First-principles data

Task: estimate the r2SCAN+rVV10 result for Rb5GaAs2 [R-3m].
Answer: states at the Fermi level per eV per atom of its element (Ga 4s) 0.031, states at the Fermi level per eV per atom of its element (Ga 4p) 0.19, states at the Fermi level per eV per atom of its element (As 4s) 0.041 and states at the Fermi level per eV per atom of its element (As 4p) 0.072

Task: estimate the DFT-r2SCAN result for Mg6Ga8Al [R-3].
Answer: states at the Fermi level per eV per atom of its element (Ga 4s) 0.10, states at the Fermi level per eV per atom of its element (Ga 4p) 0.47 and states at the Fermi level per eV per atom of its element (Al 3p) 0.41

Task: estimate the DFT-r2SCAN result for Ti4Sb3 [I-43d].
Answer: states at the Fermi level per eV per atom of its element (Ti 3d) 1.33, states at the Fermi level per eV per atom of its element (Sb 5s) 0.013 and states at the Fermi level per eV per atom of its element (Sb 5p) 0.15

Q: What does DFT-r2SCAN give for La6Co3In [P21/m]?
A: The states at the Fermi level per eV per atom of its element (La 5d) is 0.73, the states at the Fermi level per eV per atom of its element (La 4f) is 0.070, the states at the Fermi level per eV per atom of its element (Co 3d) is 0.23, the states at the Fermi level per eV per atom of its element (In 5s) is 0.032 and the states at the Fermi level per eV per atom of its element (In 5p) is 0.84.